With ωB97M-V/C-PCM//B3LYP-D4, we obtain for the breaking of the silicon-silicon bond in SiH(SiH3)2-SiH3 (a molecular model of silicon) by the HF2⁻ ion in water (1 M etchant, 3 more waters treated explicitly, associative channel) (remark: this method missed its lab check) a Gibbs free energy of activation ΔG‡ at 25 °C for the greatest climb from the reactants or any previously reached minimum of 113.9 kJ mol⁻¹ and a log10 k (Eyring, per bond, k in s⁻¹, 25 °C, 1 M etchant) of -7.2.
With PBE0-D3(BJ)/SMD//B3LYP-D4, we obtain for the aqueous cleavage of the Si-Br bond of SiH2(SiH3)-Br (a cluster model of silicon after a halogen's etch) by HF (3 further explicit waters, etchant at 1 mol/L, an alternative to the lowest path found, direct path with no adduct) (remark: this method missed its lab check) a Gibbs free energy of activation ΔG‡ at 25 °C for the greatest climb from the reactants or any previously reached minimum of 31.8 kJ mol⁻¹.
Calculations on the aqueous cleavage of the Si-O bond of Si(OSiH3)F2-OSiH3 (a cluster model of SiO2) by OH⁻ with N(CH3)4⁺ (3 further explicit waters, etchant at 1 mol/L, its parts already together, associative path) with ωB97M-V/SMD//B3LYP-D4 (remark: this method missed its lab check) yield a Gibbs free energy of activation ΔG‡ at 25 °C for the greatest climb from the reactants or any previously reached minimum of 65.6 kJ mol⁻¹ and a per-bond log10 TST rate (rate in s⁻¹) for 1 M preassociated etchant at T = 25 °C of 1.3.
Calculations on the aqueous-phase hydrolysis of the Al-N linkage by water in the Al(OH)2(H2O)-NHAl(OH)2(H2O) cluster representing AlN (hydrolyzed in pure water, 3 more waters included explicitly) with ωB97M-V/C-PCM//B3LYP-D4 (remark: this method missed its lab check; the metal has fewer neighbors than in many solids, so may react far more easily than its film; the metal may hold too few waters; ωB97M-V's barriers on metals are below measured ones; forms with a further bridge, which can be much lower, were left out) yield a Gibbs free energy of activation ΔG‡ at 25 °C for the greatest climb from the reactants or any previously reached minimum of 58.1 kJ mol⁻¹ and a log10 of the reaction rate per bond in 1/s from the Eyring equation for pure water at 25 °C of 2.6.